Q: What does r2SCAN give for ordered ZnS₀.₂₅Se₀.₇₅ in P-43m (pressure: 4 GPa)?
A: The lattice constant a is 5.499 Å, the density is 5.299 g/cm³, the mean distance to the nearest neighbour is 2.348 Å, the shortest distance from S to its first shell of neighbours is 2.315 Å, the longest distance from S to its first shell of neighbours is 2.315 Å and the change in volume is -5.126 %.

Task: estimate the HSE06 result for Tl₂H₂I₃Br in Fmm2 (-1% (001) biaxial strain).
Answer: lattice constant a 8.500 Å, lattice constant b 11.19 Å, lattice constant c 11.36 Å, density 5.360 g/cm³, mean distance to the nearest neighbour 2.253 Å and shortest distance from H to its first shell of neighbours 1.522 Å

Q: What does r2SCAN give for ordered AlP₀.₂₅As₀.₅Sb₀.₂₅ in P-42m?
A: The lattice constant a is 5.753 Å, the lattice constant c is 5.748 Å, the density is 3.583 g/cm³, the mean distance to the nearest neighbour is 2.455 Å, the shortest distance from Al to its first shell of neighbours is 2.417 Å and the longest distance from Al to its first shell of neighbours is 2.597 Å.

Q: What does PBEsol give for Sr2GaTaO6 in C2/m?
A: The lattice constant a is 9.624 Å, the lattice constant b is 5.558 Å, the lattice constant c is 5.585 Å, the density is 7.122 g/cm³, the mean distance to the nearest neighbour is 2.090 Å and the β of the conventional cell is 125.4 °.

Task: estimate the r2SCAN result for ordered In₀.₅Ga₀.₅P₀.₅Sb₀.₅ in R3m.
Answer: lattice constant a 4.253 Å, lattice constant c 41.97 Å, density 5.113 g/cm³, mean distance to the nearest neighbour 2.575 Å, shortest distance from Ga to its first shell of neighbours 2.541 Å and longest distance from Ga to its first shell of neighbours 2.662 Å

Q: What does r2SCAN give for AlGa₂P₂As in I-4m2 (-2.25% (001) biaxial strain)?
A: The lattice constant a is 3.824 Å, the lattice constant c is 16.89 Å, the density is 4.078 g/cm³, the mean distance to the nearest neighbour is 2.365 Å, the shortest distance from Ga to its first shell of neighbours is 2.356 Å and the longest distance from Ga to its first shell of neighbours is 2.411 Å.

Task: estimate the r2SCAN result for Ga₂AgZr in P4/mmm (pressure: 4.5 GPa).
Answer: lattice constant a 4.158 Å, lattice constant c 3.906 Å, density 8.326 g/cm³, mean distance to the nearest neighbour 2.852 Å, shortest distance from Ag to its first shell of neighbours 2.852 Å and longest distance from Ag to its first shell of neighbours 2.940 Å

Q: What does r2SCAN give for InGa3As4 in P-43m?
A: The lattice constant a is 5.780 Å, the density is 5.364 g/cm³ and the mean distance to the nearest neighbour is 2.488 Å.